Simulation summary

At the rev-vdW-DF2//r2SCAN+rVV10 level, HBr on α-quartz SiO2(0001) with 9.7 geminal silanols per nm² (adsorbed as the whole molecule, 0.70 per square nanometre) (remark: the same calculation in r2SCAN+rVV10 missed its lab check) shows an adsorption energy (negative if bound) of -0.21 eV.
At the r2SCAN+rVV10//rev-vdW-DF2 level, the reaction Ru(dmbd)(CO)3(g) + 17 O3(g) → Ru(s) + 6 CO2(g) + 3 CO(g) + 17 O2(g) + 5 H2O(g) (dmbd: 2,3-dimethylbutadiene) (remark: this method missed its lab check, putting depositions too far uphill) shows an electronic energy of reaction of -62.40 eV, a Δ_rG at 200 °C, p_i = 1 bar for every gas of -71.23 eV, a Δ_rG at 300 °C, p_i = 1 bar for every gas of -73.09 eV and a Δ_rG at 400 °C, p_i = 1 bar for every gas of -74.91 eV.
At the ωB97M-V/C-PCM//B3LYP-D4 level, the aqueous cleavage of the Si-Si bond of SiH(OSiH3)2-SiH3 (a cluster model of silicon's native oxide) by OH⁻ (3 further explicit waters, etchant at 1 mol/L, associative path) (remark: this method missed its lab check) shows a ΔG_RC relative to isolated reactants (T = 25 °C) of 47.1 kJ mol⁻¹, a Gibbs free energy at 25 °C of adduct intermediate Int1 referenced to the infinitely separated reactants of -5.6 kJ mol⁻¹, a ΔG(TS2, Si–Si cleavage) vs. separated reactants at 25 °C of 4.0 kJ mol⁻¹, a ΔG of the second intermediate vs. separated reactants (bond broken, new group bound to the center, 25 °C) of -26.1 kJ mol⁻¹ and a Gibbs energy ΔG of the post-reactive complex relative to the reactants at infinite separation (25 °C) of -135.1 kJ mol⁻¹.
According to PBE0-D3(BJ)//ωB97X-D3(BJ), electron-impact ion-pair formation from gas-phase MoBr(CO)3 giving Mo(CO)3⁺ and Br⁻ (remark: not checked against measurements) has a thermochemical threshold at 0 K of 7.87 eV.
At the CCSD(T)//PBE0-D3(BJ) level, the gas-phase reaction SeH(iBu) → SeH2 + Me2C=CH2 (remark: not checked against measurements) shows a ΔH‡ (298 K), one step of 268.2 kJ mol⁻¹.
At the B3LYP-D4/C-PCM level, the first transition state in the aqueous cleavage of the Si-Si bond of Si(OH)3-SiH3 (a cluster model of silicon) by NH3 (3 further explicit waters, etchant at 1 mol/L, associative path; at this point: Si-N forms) shows a length of the Si–Si bond to the leaving group of 2.335 Å, an imaginary-mode frequency ν_i (magnitude) of 115 cm⁻¹, a forming Si–N bond distance of 2.454 Å and an angle between the forming bond and the leaving-group bond of 79 deg.
According to r2SCAN, layered hexagonal GaN co-doped with 4.17 cat% Ca and 4.17 cat% Ti, held flat (fully relaxed, single Ga44Ca2Ti2N48 SQS) (remark: not checked against measurements) has an a of 3.339 Å and a unit-cell edge c of 4.707 Å.
According to DD-RSH-CAM, a P-on-Mo substitution (P_Mo) in rhombohedral MoS2 has a closest phosphorus–sulfur distance, charge state 0 of 2.18 Å, a distance of the P atom from the lattice site, charge 0 of 0.63 Å, a closest phosphorus–sulfur distance, charge state -1 of 2.20 Å and a distance of the P atom from the lattice site, charge -1 of 0.60 Å.
According to r2SCAN-D4/SMD//B3LYP-D4, Si–N bond cleavage by aqueous OH⁻ in the silicon nitride cluster model Si(NH2)(OH)2-N(SiH3)2 (with 3 extra explicit water molecules and 1 M etchant, via an associative route) (remark: this method missed its lab check; the change with temperature is unreliable; ωB97M-V's Si-N barriers are far below those from measured etch rates) has a base-10 logarithm of the per-bond Eyring rate in s⁻¹ at 80 °C and an etchant concentration of 1 mol L⁻¹ of 5.2.
According to r2SCAN-D4//ωB97X-D3(BJ), the gas-phase dissociation Ta(NtBu)(NH2)3 → Ta(NtBu)(NH2)2 + NH2 (remark: not checked against measurements) has a dissociation energy at 0 K of 4.27 eV.
According to r2SCAN, Pca2₁ Hf0.5Zr0.5O2 with 3.12% Mn on cation sites, compensated by vacancies on 1.56% of O sites (fully relaxed, single Zr16Hf15MnO63 SQS) (remark: not checked against measurements) has an a of 5.261 Å, a cell parameter b of 5.050 Å and a unit-cell edge c of 5.091 Å.
At the r2SCAN level, N solute at the Σ7(321)[-111] STGB of fcc Ir (1 solute atom per 0.83 nm²) (remark: only its sign was checked against measurements) shows a Rice-Wang embrittlement energy per solute atom, signed negative for embrittlers and positive for cohesion enhancers, solute at its lowest-energy site on either fracture surface of -2.15 eV and a W_sep(segregated) − W_sep(clean), solute at the lowest-energy site on either fracture surface of -0.42 J/m^2.
According to r2SCAN, an O atom (bonded to 3 Ga; 2.85 Å from the defect) at an O vacancy (charge 0; the missing O was bonded to 1 In, 1 Ga and 2 Zn; nearest metals Ga at 1.7 Å, In at 1.8 Å, Zn at 2.5 Å, Zn at 2.6 Å and Ga at 3.4 Å) in a-InGaZnO4 obtained at a quenching rate of 270 K ps⁻¹ (remark: such values missed their lab check; a learned potential made the glass) has a ¹⁷O quadrupole coupling C_Q (eQV_zz/h) of 4.78 MHz and an electric-field-gradient (EFG) asymmetry η of 0.52.
At the PBE0-D3(BJ) level, the gas-phase reaction Hf(NEtMe)(OMe)3 → Hf(OMe)3 + NEtMe shows a Hf-N bond length to the leaving ligand in the reactant of 2.044 Å, a total WMBO to the leaving ligand of 0.92, a relaxed bond force constant k_relaxed for the bond that dissociates of 298 N/m, an atoms-in-molecules (AIM) charge on the leaving ligand in the reactant of -0.61 e and an electronic dissociation energy to unrelaxed fragments of 392 kJ mol⁻¹.
At the PBEsol level, amorphous Mo65P35 (melt-quenched) (remark: a learned potential made the glass) shows a ρ of 8.38 g/cm³.
According to transition-state theory on optB88-vdW//r2SCAN+rVV10, ethanol adsorbed on β-Si3N4(0001) with surface group densities of 6.0 nm⁻² (OH) and 6.0 nm⁻² (NH) (1.50 nm² periodic slab model) (remark: not checked against measurements; the slab has a lower form) has an Arrhenius activation energy E_a,des for desorption of the intact molecule, T = 250 °C of 0.72 eV, a log10 of the rate constant for non-dissociative desorption in s⁻¹ at 150 °C of 8.1, a log10 of the rate constant for non-dissociative desorption in s⁻¹ at 250 °C of 9.7, a log10 of the rate constant for non-dissociative desorption in s⁻¹ at 350 °C of 10.9 and a log10 of the rate constant for non-dissociative desorption in s⁻¹ at 450 °C of 11.6.
At the HSE06 level, the Ga-vacancy pair (Ga_Si–V_Si) in zinc-blende Si0.5Ge0.5 (ordered compound, not a random alloy, M_tot(q = -1) = 0 μB, M_tot(q = -2) = 1 μB) (remark: the same atoms are lower as another defect; the spin is unsure; the pair isn't bound at some charges; from an extrapolated curve; such barriers missed their lab check, and real ones can be far lower) shows a classical electron-capture energy barrier from the crossing of the configuration-coordinate curves, initial charge -1 of 0.14 eV.
At the r2SCAN level, an O atom (bonded to 3 In and 1 Ga at 1.93 to 2.30 Å) in amorphous phase of In-Ga-Zn-O with 2:2:1 cation stoichiometry (defect-free, melt-quenched sample 1) (remark: such values missed their lab check; a learned potential made the glass) shows a ¹⁷O quadrupole coupling C_Q (eQV_zz/h) of -3.24 MHz and an electric-field-gradient (EFG) asymmetry η of 0.76.
According to transition-state theory on HSE06-D3(BJ)//r2SCAN+rVV10, H2 adsorbed on a full inhibitor layer of pivalic acid (bound by tBuCOOH + OH* → C5H9O2* + H2O; 3.6 per nm²) on non-crystalline Al2O3 with 7.2 surface OH groups per square nanometer (1.11 nm² periodic slab model) (remark: r2SCAN+rVV10 missed its lab check on layers' densities and losses; one patch of a glass that a learned potential made; the slab has a lower form) has a log10 of the rate constant for non-dissociative desorption in s⁻¹ at 150 °C of 12.3, a log10 of the rate constant for non-dissociative desorption in s⁻¹ at 250 °C of 12.3, a log10 of the rate constant for non-dissociative desorption in s⁻¹ at 350 °C of 12.2 and a log10 of the rate constant for non-dissociative desorption in s⁻¹ at 450 °C of 12.1.
At the HISS level, O interstitial in 2:1:2 (In:Ga:Zn) amorphous In-Ga-Zn oxide (site with a peroxide configuration at q = 0, O–Zn and O–In bonds of 2.00 and 2.14 Å on one O and 1.93 and 2.27 Å on the other, respectively) (remark: a learned potential made the glass; not checked against measurements, and a related check on crystals missed; a single hole may be bound too weakly; one site in one model) shows a correlation energy U of -0.81 eV.
According to PBEsol on r2SCAN geometries, Ge_Sb at the (111) intrinsic stacking fault in cubic GaSb in F-43m (charge state -1) (remark: not checked against measurements) has a dopant segregation energy at the site closest to the fault plane, taken from the side of the polar fault with the lower dopant energy, negative values meaning segregation is favored of 0.061 eV and a dopant segregation energy at the most favorable site near the fault, taken from the side of the polar fault with the lower dopant energy, negative values meaning segregation is favored of 0.033 eV.
At the r2SCAN+rVV10 level, a shorted capacitor of polar (Pca21) Hf0.5Zr0.5O2 (001) between Ti-ended TiN(111) electrodes (6 cation planes thick, ordered alloy, rock-salt TiN strained to fit the film, abrupt single-domain model, polarization counted from cubic fluorite) (remark: not checked against measurements; the film is so thin that its interfaces distort its middle; the film became distorted at an interface) shows an electric field across the film thickness (negative when opposing the polarisation) of -2.9 MV/cm.
According to LC-ωPBE-D3(BJ)/SMD//B3LYP-D4, the aqueous cleavage of the Si-Si bond of Si(BH3⁻)(SiH3)(OH)-SiH3 (a cluster model of silicon with boron) by water (3 further explicit waters, in pure water, direct path with no adduct) (remark: this method missed its lab check; the change with temperature is unreliable) has a common logarithm of the transition-state theory (TST) rate per bond per second in pure water at 80 °C of -7.2 and a common logarithm of the transition-state theory (TST) rate per bond per second in pure water at 160 °C of -4.9.
According to HISS, an O vacancy holding two H in amorphous In-Ga-Zn oxide (In:Ga:Zn = 4:2:3) (remark: a learned potential made the glass; not checked against measurements) has a σ of ε(+2/0) over sites of 0.25 eV and a std. dev. of ε(+2/0) across sites, each charge state taken after any hop to lower energy of 0.31 eV.
At the r2SCAN+rVV10 level, silicon (110), monolayer hydrogen-terminated (one H per top Si atom), after 7.2 H per nm² are replaced by chlorine (in-plane supercell area: 1.25 nm2) (remark: this method missed its lab check on level shifts) shows a ΔE_vac vs. the unmodified surface (referenced to the potential deep in the slab) of 1.07 eV.
According to PBE0-D3(BJ), the gas-phase reaction La(NHMe)3 → LaH(NHMe)2 + HN=CH2 (remark: not checked against measurements) has a molar enthalpy of reaction, Δ_rH_m, at 298 K of 213.6 kJ mol⁻¹ and a reaction entropy at 298 K and 1 bar of 161 J/(mol K).
At the RPBE ΔSCF on r2SCAN+rVV10 geometries level, a C atom (in C2H6Si; bonded to 3 H and Si) of the adsorbed product of the step SiMe3* → SiMe2* + Me* (earlier: SiMe3(NMe2) dissociates at its bond to NMe2) on clean W(110) (coverage = 0.88/nm2) (remark: its lab check passed, but had no case like this; the product may have lower forms) shows a C 1s BE (vs. E_F, one-point calibration to experiment) of 283.96 eV.
According to r2SCAN+rVV10, the perovskite phase of SrTiO3 ((001) epilayer on SrVO3 with no strain relaxation, I4cm structure, pseudocubic coordinates with a ≤ b) (remark: not checked against measurements; from finite fields, so perhaps 2-3% low) has an electronic dielectric constant along a of 5.53, a b-axis optical permittivity of 5.53 and a high-frequency dielectric constant along c of 5.16.
At the HSE06 level, oxygen vacancy near the a-Al2O3/a-InGaZnO4 interface (in the amorphous Al2O3, 0.6 Å away from interface 1) (remark: one site in one model; one charge is only metastable; a lower structure may be missing; this method missed its lab check) shows a +2/0 trap level above the valence band edge of amorphous InGaZnO4 of 4.33 eV.
According to r2SCAN, an H atom (no metal; nearest O at 2.44 and 2.65 Å; H at 0.748 Å) at an O vacancy holding two H (charge +1; as H2; the missing O was bonded to 1 In, 1 Ga and 1 Zn; nearest metals Ga at 2.0 Å, Zn at 2.0 Å, In at 2.9 Å, Ga at 3.1 Å and Ga at 3.2 Å) in amorphous phase of In-Ga-Zn-O with 1:2:1 cation stoichiometry (remark: a learned potential made the glass; this form is never the stable one in HSE06) has a s-channel spin population in the atom's projector augmented-wave sphere of 0.011 electrons.
According to PBEsol, (22-41)/(22-41) symmetric tilt interface with common [1-100] axis between two grains of hcp Zr (remark: the same calculation in r2SCAN missed its lab check; may depend on the cell's size; the boundary is a wide layer) has a grain boundary energy of 0.511 J/m^2.
According to transition-state theory on optB88-vdW//r2SCAN+rVV10, the reaction O-H* + HfCp(NMe2)3 → O-Hf(C5H5)(NMe2)2* + HNMe2 (HfCp(NMe2)3 = (cyclopentadienyl)tris(dimethylamido)hafnium) at a full inhibitor layer of HCOOH (bound by HCOOH + OH* → CHO2* + H2O; 6.7 per nm²), less one molecule per cell, on non-crystalline HfO2 with 6.7 surface OH groups per square nanometer (1.19 nm² slab cell, gas phase at 10 Pa) (remark: not checked against measurements; a lower path may exist; a surface atom is drawn up, over an unknown barrier; from a constrained structure, not a true saddle; one patch of a glass that a learned potential made; other bonds change too; the top may be a constrained point on the way into the layer; with estimated vibrations) has a log10 of the surface reaction rate constant relative to the adsorbed state, k in s⁻¹, T = 250 °C of -12.5.